Relaxed structures from a DFT study of the aqueous cleavage of the Si-O bond of SiF-O at a corner of the prism Si6O9, on the edge between its two triangles, whose other corners bear H (a cluster model of SiO2) by HF; 3 further explicit waters

They can include metastable forms and fragments. Learned potentials proposed many of the starting structures.

The reactants' complex (2 F, 12 H, 12 O and 6 Si atoms, singlet), relaxed in B3LYP-D4 in a continuum of water:
32
pbc="F F F"
F 0.39 0.265 3.244
Si -0.38 0.242 1.86
O 0.281 -0.851 0.861
Si -0.402 -1.85 -0.262
O -0.401 -1.08 -1.703
Si -0.923 0.333 -2.331
O -2.546 0.451 -2.121
Si -3.459 1.105 -0.92
O -3.763 -0.051 0.195
Si -2.946 -1.087 1.158
O -1.966 -2.019 0.226
O -1.924 -0.206 2.109
O -2.501 2.255 -0.234
Si -0.873 2.429 -0.16
O -0.268 1.555 -1.426
O -0.331 1.725 1.216
F 2.905 1.277 1.429
O 3.37 -1.446 1.751
O 2.842 -1.609 -0.954
O 2.589 1.052 -0.948
H 0.27 -3.136 -0.349
H -0.54 0.437 -3.733
H -4.707 1.663 -1.422
H -3.873 -1.88 1.954
H -0.456 3.823 -0.205
H 3.2 -0.481 1.787
H 3.07 -1.675 0.006
H 2.641 -1.842 2.252
H 2.665 0.063 -1.071
H 3.611 -1.962 -1.426
H 2.75 1.219 0.412
H 1.673 1.28 -1.195

The products' complex (2 F, 12 H, 12 O and 6 Si atoms, singlet), relaxed in B3LYP-D4 in a continuum of water:
32
pbc="F F F"
F -2.043 1.015 -3.02
Si -0.648 0.28 -2.564
O -0.699 -1.374 -2.434
Si -1.269 -2.512 -1.427
O -0.031 -3.172 -0.581
Si 0.927 -2.903 0.705
O 0.019 -2.323 1.951
Si -0.272 -0.788 2.454
O -1.572 -0.195 1.669
Si -2.177 -0.199 0.145
O -2.287 -1.754 -0.38
O -1.115 0.55 -0.841
O 1.054 0.094 2.022
Si 2.312 -0.214 0.977
O 1.999 -1.709 0.361
O 2.411 0.913 -0.172
F -0.194 0.176 -4.197
O 0.74 1.157 -2.221
O 0.572 2.876 2.138
O -0.377 2.928 -0.162
H -1.964 -3.576 -2.146
H 1.6 -4.144 1.078
H -0.496 -0.73 3.895
H -3.5 0.426 0.183
H 3.57 -0.207 1.726
H 0.791 1.93 2.278
H 1.303 1.309 -2.995
H 1.737 1 -0.903
H 0.351 3.146 -0.774
H -0.088 3.099 2.815
H 0.017 2.925 0.826
H -0.672 1.975 -0.406

An intermediate (2 F, 12 H, 12 O and 6 Si atoms, singlet), relaxed in B3LYP-D4 in a continuum of water:
32
pbc="F F F"
F -0.149 1.266 2.785
Si -0.735 1.357 1.249
O 0.852 0.662 0.727
Si 1.968 0.922 -0.423
O 1.846 -0.265 -1.559
Si 0.627 -0.91 -2.429
O -0.069 0.269 -3.337
Si -1.316 1.295 -3.018
O -0.72 2.672 -2.379
Si 0.179 3.154 -1.093
O 1.618 2.36 -1.142
O -0.563 2.695 0.277
O -2.227 0.526 -1.888
Si -1.884 -0.647 -0.785
O -0.548 -1.428 -1.388
O -1.548 0.039 0.635
F -2.157 1.995 1.901
O 0.341 -3.402 0.461
O -0.205 -1.277 4.08
O 1.269 -1.595 2.004
H 3.338 0.916 0.088
H 1.121 -2.007 -3.253
H -2.084 1.596 -4.221
H 0.368 4.6 -1.156
H -2.985 -1.596 -0.65
H -0.344 -0.315 4.005
H 1.028 -3.977 0.089
H 0.006 -2.873 -0.292
H 0.236 -1.407 4.935
H 0.709 -1.552 2.862
H 1.116 -0.72 1.514
H 0.91 -2.353 1.402

An intermediate (2 F, 12 H, 12 O and 6 Si atoms, singlet), relaxed in B3LYP-D4 in a continuum of water:
32
pbc="F F F"
F -1.876 1.649 2.459
Si -0.627 0.924 1.589
O 0.901 0.275 0.892
Si 1.897 0.623 -0.348
O 1.718 -0.546 -1.495
Si 0.463 -1.213 -2.296
O -0.271 -0.063 -3.21
Si -1.509 0.965 -2.852
O -0.884 2.351 -2.259
Si -0.041 2.761 -0.902
O 1.453 2.061 -1
O -0.763 2.144 0.389
O -2.379 0.21 -1.685
Si -1.985 -0.921 -0.548
O -0.662 -1.71 -1.196
O -1.622 -0.258 0.859
F -0.278 -0.015 2.957
O 0.353 -3.662 0.559
O 0.614 2.284 2.537
O 1.42 -1.943 2.033
H 3.304 0.649 0.05
H 0.931 -2.329 -3.112
H -2.316 1.249 -4.034
H 0.087 4.218 -0.878
H -3.078 -1.882 -0.406
H 0.848 2.007 3.439
H 0.993 -4.242 0.115
H -0.043 -3.109 -0.149
H 0.213 3.165 2.627
H 0.914 -1.904 2.867
H 1.228 -1.036 1.567
H 0.995 -2.701 1.434

The products' complex (2 F, 12 H, 12 O and 6 Si atoms, singlet), relaxed in B3LYP-D4 in a continuum of water:
32
pbc="F F F"
F 1.816 1.753 0.011
Si 1.162 1.839 -1.427
O 1.532 0.547 -2.321
Si 0.618 -0.404 -3.332
O 0.561 -1.913 -2.746
Si -0.226 -2.927 -1.731
O -1.745 -2.343 -1.485
Si -2.31 -1.26 -0.387
O -2.439 0.202 -1.104
Si -1.66 1.175 -2.147
O -0.88 0.272 -3.273
O -0.448 1.956 -1.316
O -1.16 -1.167 0.788
Si 0.212 -2.052 1.113
O 0.505 -2.902 -0.268
O 1.48 -1.098 1.376
F 1.767 3.154 -2.078
O 2.074 0.038 3.656
O -1.19 1.643 1.741
O 0.878 2.441 3.343
H 1.166 -0.396 -4.683
H -0.252 -4.269 -2.3
H -3.611 -1.653 0.141
H -2.58 2.131 -2.748
H -0.068 -2.965 2.226
H -1.127 0.691 1.539
H 1.694 -0.674 2.264
H 3.031 0.168 3.733
H -1.083 2.075 0.878
H 1.684 0.951 3.604
H 0.107 2.181 2.779
H 0.491 2.807 4.153

An intermediate (2 F, 12 H, 12 O and 6 Si atoms, singlet), relaxed in B3LYP-D4 in a continuum of water:
32
pbc="F F F"
F 0.9 -1.124 2.149
Si 1.209 -0.51 0.63
O 1.274 -0.164 -1.043
Si 1.843 1.044 -1.949
O 0.644 1.515 -2.978
Si -0.944 1.814 -2.756
O -1.116 3.16 -1.824
Si -1.233 3.336 -0.191
O 0.257 3.525 0.442
Si 1.576 2.543 0.576
O 2.184 2.302 -0.939
O 1.103 1.114 1.154
O -1.866 1.918 0.356
Si -1.924 0.41 -0.282
O -1.596 0.583 -1.876
O -0.797 -0.566 0.443
F 2.865 -0.652 0.818
O 0.128 -4.204 1.633
O 1.127 -2.317 0.074
O -1.925 -2.39 1.793
H 3.018 0.704 -2.751
H -1.614 1.97 -4.042
H -2.078 4.473 0.159
H 2.561 3.232 1.41
H -3.232 -0.205 -0.065
H 0.836 -2.467 -0.84
H -0.021 -5.068 1.214
H 0.658 -4.387 2.426
H 0.754 -3.037 0.664
H -2.095 -2.117 2.708
H -1.224 -1.31 1.034
H -1.272 -3.126 1.851
